Bi5 La6 Sb1 (C2/m) by DFT-r2SCAN -> E_f -1.35 eV per atom